## tetragonal PdPtSn4 (P4/mmm, no. 123)
r²SCAN results
minimum palladium–tin bond distance d_min: 2.80 Å
minimum platinum–tin bond distance d_min: 2.81 Å